First-principles data

With ωB97M-V//ωB97X-D3(BJ), we obtain for the gas-phase conversion of TaF5 to Ta(SiH3)F4 via silylation by SiH4 with release of HF an Eckart tunnelling factor κ at 100 °C for the highest TS of 1, an Eckart tunnelling factor κ at 200 °C for the highest TS of 1, an Eckart tunnelling factor κ at 300 °C for the highest TS of 1 and an Eckart tunnelling factor κ at 400 °C for the highest TS of 1. Calculations on the point defect In_{C} in cubic diamond (C) with DFT-HSE06 (remark: not converged with the cell's size; not checked against measurements) yield a full width at half maximum of the emission band at room temperature for electron capture at charge 0 of 0.34 eV. With rev-vdW-DF2, we obtain for HCOO adsorbed on Mo(110) precovered with 5.3 Cl per nm² (1.12 nm² cell) (remark: the layer rearranges into a higher form than its reference, and a lower one may exist) a smallest bond length between O of the adsorbate and Mo of the surface of 2.10 Å, an O–C bond length in the adsorbate of 1.27 Å and a C–H bond length in the adsorbate of 1.10 Å. With ωB97M-V//ωB97X-D3(BJ), we obtain for the gas-phase dissociative ionization e⁻ + Cl2O → ClO⁺ + Cl + 2 e⁻ (remark: not checked against measurements) a 0 K thermochemical limit for the reaction of 12.27 eV.